DFT results

[Co(C3H4N2)2(H2O)4]3+ (solvent: water), octahedral, singlet, ligand bound by 2 ring N, protonated at ring N ×2; ligand, in any protonation state: imidazole | ωB97M-V/SMD//B3LYP-D4 with no outer waters | Co–N(ring) WBI 0.50 | lowest Co–O(H2O) WBI 0.28 | max. WBI(Co–OH2) 0.34